Computed values

Compound & Space group & Theory & Result \\
\hline
GaAgMg$_2$Se$_4$ & I$\bar{4}$2m, #121 & HISS & calculated E$_g$ 2.94 eV \\
Sn$_2$AlIn & P4/mmm, #123 & DFT-PBEsol & cell parameter a 3.432 Å; lattice parameter c 8.155 Å; ρ$_{calc}$ 6.556 g cm⁻³; avg. NN distance r$_{NN}$ 3.100 Å \\